Computed values

According to GGA-PBEsol, potassium lithium niobium oxide (KLi4NbO5) (P-1, No. 2) (biaxially strained by +3% in the (001) plane) has a theoretical bandgap energy of 3.9 eV. At the PBE+D3(BJ) level, intermetallic Ca2In (Pnma, No. 62) shows a theoretical bandgap energy of 0.0 eV. At the HSE06 hybrid DFT level, rock-salt magnesium selenide shows a theoretical bandgap energy of 2.6 eV. Experiment gives MgSe (zinc blende, F-43m) a band gap of 4.05 eV (300 K). At the GW (G0W0 from PBE) level, NaBiHf2O6 (P4mm) shows a theoretical bandgap energy of 3.8 eV. At the HSE06@PBE level, NaLi2F3 (P-3m1) shows a theoretical bandgap energy of 9.7 eV. According to r²SCAN+rVV10, CsAsTe2 (P4/mbm) has a theoretical bandgap energy of 0.0 eV. At the HSE06@PBE level, In2ClI (Amm2, No. 38) (+1.5% strain applied along the [010] axis) shows a theoretical bandgap energy of 1.3 eV. According to SCAN, MgSb2O5 (Cmcm, No. 63) has a theoretical bandgap energy of 0.0 eV. According to GW (G0W0 from PBE), HfTiO4 (hafnium titanate) (P-4m2, No. 115) has a theoretical bandgap energy of 3.9 eV. Measurements on HfTiO4 (orthorhombic, Pbcn) find an optical gap of 3.42 eV (nanostructure, nanocrystalline sputtered film, allowed indirect transition, optical transmission). At the RPBE level, potassium lithium gallium oxide (K2Li3GaO4) (P21/c, No. 14) (biaxially strained by -1.6% in the (001) plane) shows a theoretical bandgap energy of 3.7 eV. At the PBE+D3(BJ) level, Ag2Te (Cmce) shows a theoretical bandgap energy of 0.0 eV. In the lab, Ag2Te (P21/c) shows a band gap of 0.01 eV. According to DFT-LDA, cadmium zinc sulfide (CdZnS2) (P-4m2, No. 115) (biaxially strained by +0.75% in the (001) plane) has a theoretical bandgap energy of 1.2 eV.